Simulation summary

- ScAl (space group Pm-3m), O trapped at a vacancy of Al, O next to 1 Al and 4 Sc: DFT (r2SCAN) (remark: not checked against measurements) binding energy of interstitial O to the vacancy (positive if they attract, without zero-point energy) 0.63 eV, binding energy of interstitial O to the vacancy (positive if they attract, with zero-point energy) 0.62 eV
- cubic Pd (space group Fm-3m, #225), vacancy-trapped oxygen, O at a site neighboring 3 Pd: PBEsol on rescaled r2SCAN geometries (remark: not checked against measurements; run without spin, though r2SCAN would give the crystal moments) binding energy of interstitial O to the vacancy (positive if they attract, without zero-point energy) 1.06 eV, binding energy of interstitial O to the vacancy (positive if they attract, with zero-point energy from r2SCAN) 1.08 eV
- Mo3Si (space group Pm-3n), O trapped at a vacancy of Mo, O next to 1 Si and 2 Mo: DFT (r2SCAN) (remark: not checked against measurements) binding energy of interstitial O to the vacancy (positive if they attract, without zero-point energy) 2.12 eV, binding energy of interstitial O to the vacancy (positive if they attract, with zero-point energy) 2.16 eV
- hexagonal WC (space group P-6m2, #187), one O atom captured by the W monovacancy, O coordinated by 5 W and 1 C, host C displaced from the lattice sites: PBEsol on rescaled r2SCAN geometries (remark: not checked against measurements) binding energy of interstitial O to the vacancy (positive if they attract, without zero-point energy) 4.44 eV, binding energy of interstitial O to the vacancy (positive if they attract, with zero-point energy from r2SCAN) 4.49 eV
- hexagonal TaN (space group P-6m2, #187), one O atom captured by the Ta monovacancy, oxygen with 2 Ta and 4 N in its coordination shell: r2SCAN+rVV10 on rescaled r2SCAN geometries (remark: not checked against measurements) binding energy of interstitial O to the vacancy (positive if they attract, without zero-point energy) 1.13 eV, binding energy of interstitial O to the vacancy (positive if they attract, with zero-point energy from r2SCAN) 1.16 eV